Simulation summary

tetragonal YB2C2 in P4/mbm / DFT (PBEsol) / line resistivity at 8 nm linewidth and 300 K (square cross-section) 31.2 uOhm cm
trigonal CoCuAl3 in P3m1 / DFT (PBEsol) / line resistivity at 8 nm linewidth and 300 K (square cross-section) 20.0 uOhm cm
hexagonal Sc5Al4 in P6_3/mcm / DFT (PBEsol) / line resistivity at 8 nm linewidth and 300 K (square cross-section) 83.0 uOhm cm
hexagonal Nb2Co3Si in P6_3/mmc / DFT (PBEsol) / line resistivity at 8 nm linewidth and 300 K (square cross-section) 96.3 uOhm cm
Ti2AlC MAX phase / DFT (PBEsol) / line resistivity at 8 nm linewidth and 300 K (square cross-section) 16.8 uOhm cm
tetragonal YZr4N4 in I4/m / DFT (PBEsol) / line resistivity at 8 nm linewidth and 300 K (square cross-section) 33.6 uOhm cm
MgTi4N5 in I4/m / DFT (PBEsol) / line resistivity at 8 nm linewidth and 300 K (square cross-section) 18.5 uOhm cm
monoclinic Sc5AsSe5 in C2/m / DFT (PBEsol) / line resistivity at 8 nm linewidth and 300 K (square cross-section) 36.3 uOhm cm
tetragonal HoCo2Ge2 in I4/mmm / DFT (PBEsol) / line resistivity at 8 nm linewidth and 300 K (square cross-section) 20.2 uOhm cm
rhombohedral ZrNbC2 in R-3m / DFT (PBEsol) / line resistivity at 8 nm linewidth and 300 K (square cross-section) 31.9 uOhm cm
trigonal CaAl2Ge2 in P-3m1 / DFT (PBEsol) / line resistivity at 8 nm linewidth and 300 K (square cross-section) 99.2 uOhm cm
hexagonal Zr2CBi in P6_3/mmc / DFT (PBEsol) / line resistivity at 8 nm linewidth and 300 K (square cross-section) 21.7 uOhm cm